Simulation summary

Compound & Space group & Theory & Result \\
\hline
Mg$_{5}$MnI$_{12}$ & No. 12 & r2SCAN+U+rVV10 & mean Bader charge (Mg) 1.68 e; mean Bader charge (Mn) 1.22 e; mean Bader charge (I) -0.80 e \\
ordered Hf$_{2.5}$Zr$_{0.5}$N$_{2}$ & No. 12 & DFT (r2SCAN) & field gradient Vzz (Zr) -4.55 ×10²¹ V/m²; field gradient's asymmetry (Zr) 0.18; quadrupole coupling size (Zr) 19.3 MHz; highest NQR line (Zr) 5.77 MHz \\
ZnNiAu2O6 & C2/c & hybrid DFT (HSE06) & calculated gap of one spin 3.15 eV \\
BaAg$_{3}$Ga & No. 42 & DFT (r2SCAN) & electrons per atom (filled shells, Ba 5p) 6.0; band centre from the Fermi level (filled shells, Ba 5p) -13.93 eV; electrons per atom (filled shells, Ag 4d) 9.8; band centre from the Fermi level (filled shells, Ag 4d) -4.97 eV; electrons per atom (filled shells, Ga 4s) 1.5; band centre from the Fermi level (filled shells, Ga 4s) -6.38 eV \\
C18F16 & P-1 & r2SCAN+rVV10 shifted to the HSE06 gap & refractive index at long wavelengths 1.70; electronic permittivity 2.88; refractive index at 589 nm 1.75; birefringence at long wavelengths 0.305; birefringence at 589 nm 0.355; Abbe number 18 \\
K$_{2}$Pb$_{2}$Te$_{2}$S & No. 12 & r2SCAN+rVV10 & field gradient Vzz (Te) 12.9 ×10²¹ V/m²; field gradient's asymmetry (Te) 0.07; field gradient Vzz (S) 8.26 ×10²¹ V/m²; field gradient's asymmetry (S) 0.58; quadrupole coupling size (S) 13.9 MHz; highest NQR line (S) 7.31 MHz \\
Ti$_{4}$V$_{2}$Si$_{3}$C$_{3}$ & No. 15 & DFT (r2SCAN) & absorption of a small sphere in water (400 to 700 nm) 12 μm²/μm³; absorption of a small sphere in water (700 to 1350 nm) 6.6 μm²/μm³ \\
LaZn$_{2}$ & No. 74 & DFT (r2SCAN) & elastic constant (C44) 22.9 GPa; elastic constant (C55) 27.9 GPa; elastic constant (C66) 11.7 GPa \\
Co$_{6}$AuP$_{4}$ & No. 187 & DFT (r2SCAN) & calculated band gap with spin-orbit coupling 0.00 eV \\
Ba$_{4}$CePu$_{3}$O$_{12}$ & No. 8 & r2SCAN+U & calculated band gap 1.38 eV \\
covellite CuS & P63/mmc & DFT (r2SCAN) & absorption of a small sphere in water (400 to 700 nm) 11 μm²/μm³; absorption of a small sphere in water (700 to 1350 nm) 24 μm²/μm³ \\
Y$_{3}$Ni$_{3}$Cu & No. 63 & DFT (r2SCAN) & plasma frequency 2.87 eV; rms Fermi velocity 2.99 ×10⁵ m/s; resistivity times mean free path 19.6 ×10⁻¹⁶ Ω m²; lowest plasma frequency 1.77 eV; highest plasma frequency 4.07 eV; resistivity times mean free path along best axis 10.5 ×10⁻¹⁶ Ω m² \\
HfFe$_{6}$Zn$_{6}$ & No. 71 & DFT (r2SCAN) & energy of formation 0.00 eV per atom \\
Ba$_{2}$MnTaO$_{6}$ & No. 139 & r2SCAN+U shifted to the HSE06 gap & calculated onset above band gap 0.45 eV; onset of direct absorption at 10 per μm 4.51 eV; direct absorption at 589 nm 0.00 per μm; efficiency of an ideal solar cell 0.5 μm thick by direct absorption 3.9 % \\
RbAgSeO$_{4}$ & No. 173 & r2SCAN shifted to the HSE06 gap & onset of direct absorption at 1 per μm 4.25 eV; calculated onset above band gap 0.42 eV; onset of direct absorption at 10 per μm 5.90 eV; direct absorption at 589 nm 0.00 per μm; efficiency of an ideal solar cell 0.5 μm thick by direct absorption 0.0 % \\
Hf$_{4}$InAlN$_{2}$ & No. 187 & DFT (r2SCAN) & energy of formation -1.15 eV per atom \\